formula  space group  system  theory  remark  result
Mo3NbS6Se2  Pm, monoclinic  Sb_Se defect (next to 1 Mo and 2 Nb), on 1 of 4 sublattice sites  MACE-MPA-0 (machine-learned potential)  doubtful: it includes the strain energy of another functional's geometry  ΔE_sub 1.61 eV
Y2MgS3  -  slab cut parallel to the (100) plane, ~8 Å thick ({110} of the parent cubic lattice), outermost Y replaced by La  DFT (LDA)  -  work function φ 2.55 eV
Ba9Ge4O  C2/m, monoclinic  neutral Ge_i defect, pure-element reservoirs, 28-atom supercell  r²SCAN+D3(BJ)-ATM  -  defect formation enthalpy ΔHf -0.13 eV
Al3RhCa2  P63/mmc, hexagonal  (10-10)-oriented surface, film 14.4 angstroms in thickness  DFT-HSE06  -  DOS within ~0.2 eV of EF 0.407 states/eV per atom
AuCu5Sn4Bi2  P3m1  neutral Bi vacancy (next to 6 Cu), 36-atom cell, from the pure elements  DFT-r2SCAN  -  defect formation enthalpy ΔHf 1.38 eV
ordered Mo0.5W0.5Fe3Si2  I4/mmm, tetragonal  -  GAM  -  E_form -0.50 eV per atom
Sc2Rh5P2  P4/mmm  neutral P-on-Rh antisite (14-fold site), 36-atom cell, from the pure elements  DFT-HSE06  doubtful: it includes the strain energy of another functional's geometry  defect formation enthalpy ΔHf 0.00 eV
TaSn2TiSe3S5  Pm, monoclinic  -  rev-vdW-DF2  -  E_form -0.77 eV per atom
ZnNi3Co3Ru  Fmm2, orthorhombic  -  DFT-r2SCAN  -  magnetic moment per atom 1.00 Bohr magnetons per atom
C15 Co2Nb  Fd-3m, cubic  Cd_Nb defect, on 1 of 8 sublattice sites  DFT-HSE06  -  DOS within ~0.4 eV of EF 0.460 states/eV per atom; spin polarisation near the Fermi level -0.14 %; net magnetic moment of the simulation cell (spin only) 35.92 μB; maximum site-projected spin moment 2.207 μB
Mg2Sn2GeO8  C2/m  (100) surface, 5.0 Å film  DFT-HSE06  -  surface formation energy 0.58 J m⁻²
gamma-Rh2SrAs2  -  (100)-oriented surface, film 8.1 angstroms in thickness  r²SCAN+SOC  -  calculated energy band gap 0.00 eV
YRhTe  F-43m  -  MACE-MPA-0+D3(BJ) (machine-learned potential)  -  cell volume per atom 22.4 A^3/atom
Ni9La2Sr  R-3m, rhombohedral  -  DFT-PBEsol  -  DOS within ~0.4 eV of EF 0.951 states/eV per atom; spin polarisation near the Fermi level -14.34 %; maximum site-projected spin moment 0.216 μB
AlCo8TaTi2  Pmm2, orthorhombic  Nb_Ti defect (next to 2 Al, 12 Co and 2 Ti), on 1 of 4 sublattice sites  DFT-r2SCAN  doubtful  lattice constant a 4.717 Å; lattice parameter b 4.724 Å; c 6.682 Å; average distance from the dopant site to its 16 nearest neighbors 2.804 Å; volume change per atom 0.414 %
LiZnCl3  Cmc21  sheet, 3 layers  rVV10  -  IP 7.82 eV
MoWOsTe4  P-1  -  DFT-HSE06  -  calculated energy band gap 0.78 eV
AlTa4C3 MAX phase  -  -  WC  -  DOS within ~0.4 eV of EF 0.306 states/eV per atom
Fe2ScYCGe2  Cm, monoclinic  -  MACE-MPA-0 (machine-learned potential)  without LO-TO splitting  highest phonon wavenumber at q = 0 (without LO–TO splitting) 829 cm^-1
Ga2Ni2ScLa  P-3m1, trigonal  (10-10)-oriented surface, film 14.7 angstroms in thickness  SOGGA  doubtful: it includes the strain energy of another functional's geometry  surface formation energy 1.64 J m⁻²
AlTaTiN  P-6m2, hexagonal  (11-20)-oriented surface, film 4.5 angstroms in thickness  r²SCAN+SOC  -  calculated energy band gap 0.00 eV
Cu7Au5  C2/m, monoclinic  neutral V_Au defect (next to 5 Au and 7 Cu), 36-atom supercell  DFT-r2SCAN  -  average outward relaxation of the first-neighbor shell around the defect -0.060 Å; maximum change in position of a host atom 0.142 Å
GaSrSi  I41md, tetragonal  neutral V_Ga defect, 30-atom supercell  r²SCAN+D3(BJ)-ATM  -  DOS within ~0.4 eV of EF 0.387 states/eV per atom
CaLaCuGa  -  (110) film, about 10 Å thick, with Ba for the outermost Ca  vdW-DF  -  DOS within ~0.2 eV of EF 0.644 states/eV per atom